Si₃C₂Ge(100) slab (space group #119), film 4.9 angstroms in thickness
functional: r²SCAN
work function: 5.08 eV

GeSSe, As substituting for Se in a sheet, 1 in 12
functional: DFT-LDA
remark: doubtful
work function: 6.01 eV

LaYTe₆, neutral vacancy on the Te sublattice (next to 2 La and 4 Te) in a sheet, 32-atom simulation cell
functional: AM05
remark: doubtful
work function: 5.01 eV

TiMo₂VTe₈ (space group #6), nanosheet, 2 layers thick
functional: PBE+D3(BJ)
remark: doubtful
work function: 4.80 eV

WMoN₂(101̄0) slab (space group #164), film 9.8 angstroms in thickness
functional: r2SCAN+D3(BJ)
work function: 4.31 eV

ZrPtSi(001) slab (space group #62), film 15.1 angstroms in thickness
functional: GGA-PBEsol
work function: 3.95 eV

tantalum nitride(101̄0) slab (space group #189), film 7.5 angstroms in thickness
functional: GGA-PBEsol
work function: 4.40 eV
expt.: TaN (phase not stated): work function = 4.3 eV (film, approximate, gate metal)

Pd₂BC₂(110) slab (space group #139), film 6.1 angstroms in thickness
functional: GGA-PBE
work function: 4.95 eV